Calculated properties

## WSeTe (R3m, No. 160), atomically thin sheet, thickness of 2 layers
LDA results
remark: doubtful
ionization potential (IP): 4.25 eV

## NaZnP (100) (P4/nmm, No. 129), film thickness 6.0 Å
HSEsol results
ionization potential (IP): 4.28 eV

## ZrO$_{2}$ (100) (P4$_{2}$/nmc, No. 137), film thickness 3.6 Å
PW91 results
ionization potential (IP): 6.08 eV

## GeP (C2/m, No. 12), atomically thin sheet, thickness of 2 layers
HSE06 results
remark: doubtful: the k-mesh, or the interpolation on it, may be too coarse
ionization potential (IP): 5.17 eV

## ZrSSe (P6$_{3}$mc, No. 186), atomically thin sheet, 1 layer thick
PBE results
remark: doubtful
ionization potential (IP): 6.46 eV

## In$_{3}$PAs$_{2}$ (100) (C2, No. 5), film thickness 12.6 Å
LDA results
ionization potential (IP): 5.11 eV

## B3 AlP (110), film thickness 3.9 Å
PBE results
ionization potential (IP): 5.89 eV

## KO$_{3}$Br (11-20) (R3m, No. 160), film thickness 9.1 Å
PBE results
ionization potential (IP): 6.56 eV